DFT results

We ran r2SCAN+rVV10 on a shorted MIM structure with tantalum-terminated TaN(111) plates and a (100)-oriented P42/nmc ZrO<sub>2</sub> dielectric (8 cation planes thick, clamped to the polar phase's lattice, pseudocubic indices, fourfold axis in the plane along the polar phase's long axis, rock-salt TaN strained to fit the film, abrupt single-domain model, at the wider of its two interfaces) (remark: not checked against measurements; an electrode reconstructed) and found that its interfacial O–Ta contact density (O in the film, Ta in the electrode) is 22.5 per nm², its shortest contact distance between film O and electrode Ta atoms is 2.07 Å, its mean interfacial bond length between film O and electrode Ta is 2.19 Å, its interfacial Zr–Ta contact density (Zr in the film, Ta in the electrode) is 26.3 per nm², its shortest contact distance between film Zr and electrode Ta atoms is 2.90 Å and its mean interfacial bond length between film Zr and electrode Ta is 3.38 Å.